Calculated properties

PBEsol predicts that a (11-20)-oriented film of Y3C2 (around 7 angstroms thick, outermost yttrium swapped out for scandium) has a mean distance to the nearest neighbour of 2.178 Å, a height between the outermost atoms of 5.158 Å and a distance from a replaced site to the nearest atom of the rest of the film of 2.088 Å.
r2SCAN gives the (110) surface of V4Mo4Cr (I4/mmm) (19.2 Å film) a mean distance to the nearest neighbour of 2.566 Å, a distance between the film's outermost nuclei of 17.05 Å and a shortest distance between two atoms of 2.452 Å.